First-principles data

| formula | space group | system | measured | method | formation energy [eV per atom] |
|---|---|---|---|---|---|
| Mn2Al3 | P4132 | - | Mn2Al3 (phase not stated): formation enthalpy = -15.3 kcal/mol (298 K) | r2SCAN | -0.20 |
| Zr5AlSi2N | C2/c | - | - | r2SCAN | -1.04 |
| Zn2AlPN4 | Pmn2_1 | - | - | HSE06 | -0.74 |
| LaRu2Ga2B | P4/mmm | - | - | PBEsol | -0.62 |
| TiNi3 | P6_3/mmc | - | TiNi3 (D024, P63/mmc): formation enthalpy = -140 kJ/mol | r2SCAN | -0.45 |
| SiC2 | Pbam | - | - | r2SCAN+rVV10 | -0.01 |
| Mg2CdS3 | Cmc2_1 | - | - | r2SCAN | -1.38 |
| Cu2NiTiO4 | C2/m | - | - | r2SCAN+U | -1.76 |
| MgAgB | P-3m1 | - | - | r2SCAN | -0.11 |
| KMgAs | P4/nmm | - | - | r2SCAN | -0.86 |
| K3Mo4O12 | Im-3m | - | - | r2SCAN | -2.20 |
| KLa2Ga3Ge5As4O2 | P2_1/m | - | - | HSE06 | -1.05 |
| CsTlCdTe3 | Cc | - | - | r2SCAN+rVV10 | -0.63 |
| Ta6Nb4O7 | P4/mmm | - | - | r2SCAN | -1.77 |
| AgMg2InS4 | Cmmm | - | - | HSE06 | -1.00 |
| rhombohedral MoS2 | - | - | MoS2 (P63/mmc): formation enthalpy = -276 kJ/mol | vdW-DF-cx | -0.97 |
| Ba2SrOs3Ir3B6 | Cmme | - | - | r2SCAN | -0.45 |
| Mg2PtAu | Fm-3m | - | - | r2SCAN+rVV10 | -0.71 |
| PtInAs | F-43m | - | - | r2SCAN+rVV10 | -0.34 |
| ZrBeSi | P6_3/mmc | - | - | r2SCAN | -0.78 |
| Ca2Th3P4 | R-3m | - | - | r2SCAN | -1.51 |
| LiSr4CeCd4As7 | R3m | - | - | r2SCAN | -1.02 |
| CuScTe2 | P-3m1 | no spin | - | r2SCAN+rVV10 | -0.86 |
| CaTa2S4 | Pnnm | - | - | r2SCAN | -1.57 |